DFT results

Formula	Symmetry	Case	Method	Remark	Result
YAG (Al5O12Y3)	Ia-3d	point defect Si(i), growth conditions chosen to minimise the dopant's formation energy, Si chemical potential 0 eV referenced to the element	r²SCAN with HSE06 band edges	a lower state may be missing; not checked against measurements	energy of formation for net charge +2 with the electron chemical potential at the VBM -2.49 eV; energy of formation for net charge +1 with the electron chemical potential at the VBM 3.02 eV; energy of formation for net charge 0 with the electron chemical potential at the VBM 7.90 eV
the product complex of the gas-phase ligand exchange Ta(CH3)3Cl2 + Al(CH3)3 → Ta(CH3)4Cl + Al(CH3)2Cl	-	singlet	PBE0-D3(BJ)//ωB97X-D3(BJ)	not checked against measurements	relative enthalpy ΔH at 298 K (isolated reactants taken as zero) -62.2 kJ mol⁻¹
4H-SiC	P63mc	vacancy of Si next to a vacancy of Si, on the quasi-cubic site of Si and the quasi-cubic site of Si, net spin 2 μB at charge 0 and 3 μB at charge -1	HSE06	the same atoms are lower as another defect; the spin is unsure; may be a broken-symmetry spin state; from an extrapolated curve; such barriers missed their lab check, and real ones can be far lower	classical hole trapping barrier from configuration-coordinate potential energy curves, defect charge -1 before capture 1.07 eV
gas-phase reaction Ga(dmap) + H2O → Ga(OH) + Hdmap	-	dmap: 1-dimethylamino-2-propoxo	ωB97M-V//PBE0-D3(BJ)	not checked against measurements; the saddle lies below the separated products; the reactants first form a complex; the barrier from the reactants' complex may be much higher	apparent enthalpy barrier of the single step at 298 K, relative to infinitely separated reactants -15.1 kJ mol⁻¹; Δ‡G (one step, 298 K, 1 bar, from separated reactants) 33 kJ mol⁻¹; Δ‡G (one step, 500 K, 1 bar, from separated reactants) 66 kJ mol⁻¹; Δ‡G (one step, 700 K, 1 bar, from separated reactants) 98 kJ mol⁻¹
melt-quenched amorphous InGaZnO4 (quench rate 270 K/ps)	-	Zn atom (bonded to 3 O; to 4 O without the defect; 3.73 Å from the defect) at an O vacancy (charge +2; the missing O was bonded to 1 In, 1 Ga and 1 Zn; nearest metals Zn at 2.1 Å, In at 2.5 Å, Ga at 3.0 Å, Ga at 3.1 Å and Ga at 3.5 Å)	r²SCAN	not checked against measurements; a learned potential made the glass; without the cell's charged background, about 0.2 eV higher per unit of positive charge; with the core hole its sign may differ	initial-state Zn 1s core-level shift (CLS) from the mean Zn binding energy in the defect-free film 0.32 eV; initial-state Zn 1s core-level binding energy shift relative to the same atom in the defect-free structure 0.12 eV
Al(CH3)3* + RuF5* → Al(CH3)3F* + RuF4* step on the (100) surface of RuAl with Al termination	-	-	harmonic transition-state theory on optB88-vdW//rev-vdW-DF2	the same calculation in rev-vdW-DF2 missed its lab check on barriers; DFT didn't follow the whole path	log10(k_rev/s⁻¹) at 300 °C, per site at unit coverages -5.8
COH(a) → OH(a) + C(a), NiAl(110), Al/Ni termination	-	-	RPBE//rev-vdW-DF2	-	transition-state energy relative to the adsorbed reactant 0.51 eV
MoO2Br* dissociation to MoOBr* and O* on the Mo/N termination of β-Mo2N(001)	-	-	optB88-vdW//rev-vdW-DF2	this method puts whole depositions too far uphill	surface reaction energy ΔE, each adsorbate in its own cell 0.25 eV